Within MACE-MPA-0 (machine-learned potential), FePtNi10 (No. 12) is found to have a bulk modulus K of 213 GPa.

Mn2Fe7 (No. 162) was studied in PET-OMat-S (machine-learned potential) (remark: not the ground state), where its bulk modulus K equals 15 GPa.

Within DFT-PBEsol, Ta2Mn (I4/mmm) is found to have a bulk modulus K of 241 GPa.

Within PET-MAD-S 1.6 (machine-learned potential), BeSnPAs (No. 24) is found to have a bulk modulus K of 68 GPa.

BeZnSn2As4 (I-42m) was studied in MACE-MPA-0 (machine-learned potential), where its bulk modulus K equals 64 GPa.

TaAuZn4 (P6/mmm) was studied in SevenNet-0 (machine-learned potential), where its bulk modulus K equals 143 GPa.

Within PET-OMat-S+D3(BJ) (machine-learned potential), Zr3PtS4Se2Te2 (No. 1) is found to have a bulk modulus K of 33 GPa.

Within DFT-PBEsol, Cd2SiGeP4 (No. 82) is found to have a bulk modulus K of 78 GPa.